Calculated properties

Task: estimate the RPBE ΔSCF on r2SCAN+rVV10 geometries result for a surface Cu atom (bonded to 9 Cu, and to Cl and Al of the adsorbate; 0.1 Å above the adsorbate-free surface's top heavy atom) beside intact adsorbed AlMe2Cl on adsorbate-free Cu(111) (coverage 1.14 per nm²) (remark: its lab check passed, but had no case like this).
Answer: binding energy Eb of the copper 2p3/2 level with respect to the Fermi energy after calibration to one experimental line 932.69 eV and Cu 2p3/2 chemical shift referenced to the substrate's own Cu 2p3/2 line -0.12 eV